Calculated properties

## Cu2HgSiSeTe3 in No. 8
PET-OMat-S (machine-learned potential) results
bulk modulus B: 49 GPa

## Be2SnSiAs4 in No. 82
PBEsol results
bulk modulus B: 74 GPa

## Au6Ag5Cu in Immm
PBEsol results
bulk modulus B: 150 GPa

## TiPtCu2 in P21/m
EAM (force field) results
bulk modulus B: 139 GPa